DFT results

- MnRbCl4 (R-3): r2SCAN+U volume 28.2 Å³/atom
- CrSiO3 (Pmma): r2SCAN+U volume 12.4 Å³/atom
- Ti2K2O3S2 (C2/m): r2SCAN+rVV10 shear modulus 29 GPa, Young's modulus 74 GPa
- Na3CO2I3 (Cmcm): PBE calculated least direct gap 3.57 eV
- V3C2 (Cmcm): r2SCAN magnetic moment 0.00 μB/atom
- LaRhP (I41md): r2SCAN density 7.35 g/cm³, energy above competing phases -20 meV/atom, cohesive energy 5.65 eV/atom, states at Fermi level 0.49 per eV per atom
- AgYGe (P6_3mc): r2SCAN formation energy -0.68 eV/atom
- CrAlNiO4 (Imma): r2SCAN+U largest atomic moment 2.44 μB, magnetisation 0.00 T, lead of parallel spins over the best other order -16 meV per magnetic atom
- SnNi2Sc2Te (C2): PBE density 6.52 g/cm³, cohesive energy 4.69 eV/atom, states at Fermi level 0.05 per eV per atom
- CeRh (Pm-3m): PBE volume 21.2 Å³/atom
- LiCr2F6 (P42nm): r2SCAN density 3.71 g/cm³, energy above competing phases 22 meV/atom, cohesive energy 4.53 eV/atom
- mercury selenide (Cmcm): optB86b-vdW magnetic moment 0.00 μB/atom
- MnNiTl2Br6 (P4/mbm): r2SCAN+U+rVV10 formation energy -0.92 eV/atom
- TiNaCsO3 (Cmcm): PBE magnetic moment 0.00 μB/atom
- Al3NSO6 (R3m): r2SCAN bulk modulus 192 GPa
- Sn3La3As2 (Cmcm): r2SCAN density 6.59 g/cm³, energy above competing phases 135 meV/atom, cohesive energy 4.48 eV/atom, states at Fermi level 0.52 per eV per atom
- K3SiCl6 (C2/m): r2SCAN+rVV10 volume 31.2 Å³/atom
- LaLiB2O5 (C222_1), gap: HSE06, wavelength: 589, thickness: 500: r2SCAN calculated Kane energy of the transition across the least direct gap 0.03 eV
- EuNi2Ge2 (I4/mmm): r2SCAN density 8.16 g/cm³, energy above competing phases -33 meV/atom, cohesive energy 4.45 eV/atom, states at Fermi level 0.84 per eV per atom
- Rb2AgRuCl6 (C2/m): r2SCAN+rVV10 calculated band gap 0.53 eV
- AlCo2LiO4 (Pmn2_1): r2SCAN+U calculated band gap 2.82 eV
- NaCaN (F-43m): AFQMC on cohesion (against r2SCAN) correction by AFQMC to the cohesive energy -0.14 eV per atom
- manganese disulfide (Fd-3m): r2SCAN+rVV10 (remark: the magnetic order is undecided) largest atomic moment 3.01 μB, magnetisation 0.64 T, size of the spin polarisation at Fermi level 38 %, lead of parallel spins over the best other order 2 meV per magnetic atom [expt.: MnS2 (Pa-3): ordered moment 5 μB (for Mn, 4.2 K)]
- CsAu5Se3 (P-3m1): PBE density 7.05 g/cm³, energy above competing phases 54 meV/atom, cohesive energy 2.94 eV/atom
- BiLaS3 (P2_1/m): HSE06+D3 calculated band gap 1.88 eV
- AlNa3As2 (Ibam), spin-unpolarized: PBE volume 24.8 Å³/atom
- GaFeU (P-62m): r2SCAN formation energy -0.13 eV/atom
- FeGe2S5 (C222_1): r2SCAN density 3.35 g/cm³, energy above competing phases 16 meV/atom, cohesive energy 3.82 eV/atom
- RuSF3 (Cc): r2SCAN magnetic moment 0.00 μB/atom
- OsBa2H6 (Fm-3m): r2SCAN formation energy -0.65 eV/atom
- Al3Zr4 (P6/mmm): r2SCAN density 5.36 g/cm³, cohesive energy 5.30 eV/atom, states at Fermi level 0.47 per eV per atom [expt.: density 5.3 g/cm³ (theoretical density)]
- GeICl (P3m1): r2SCAN+D4 density 4.23 g/cm³, energy above competing phases 61 meV/atom